substitutional nitrogen (N_O) near the interface in an amorphous Al2O3-on-InGa3Zn2O8 stack, both layers amorphous, 6.3 Å into the amorphous InGa3Zn2O8 from interface 1, at a site bonded to 1 Ga + 2 In + 1 Zn | HISS (remark: one site in one model; a metastable level in HSE06; the glass itself may hold the carrier; includes a wider rearrangement of the stack; not converged with the cell's size; its depth differs with its charge; the same calculation in HSE06 missed its lab check) | transition level above valence band of amorphous InGa3Zn2O8 (+2/+1): 2.82 eV
interstitial F near the interface of amorphous HfO2 on amorphous InGa3Zn2O8, 5.4 Å into the amorphous InGa3Zn2O8 from interface 1, bonded to 1 Ga at charge +1, bonded to 2 Zn at charge -1 | HSE06 (remark: one site in one model; a metastable level; the glass itself may hold the carrier; includes a wider rearrangement of the stack; involves a charge at which the stack's own anions bond to each other; the defect moves or rebonds away from this site; this method missed its lab check) | transition level above valence band of amorphous InGa3Zn2O8 (+1/0): 2.63 eV | transition level below conduction band of amorphous InGa3Zn2O8 (+1/0): 0.23 eV | transition level above valence band of amorphous HfO2 (+1/0): 2.23 eV | transition level below conduction band of amorphous HfO2 (+1/0): 3.33 eV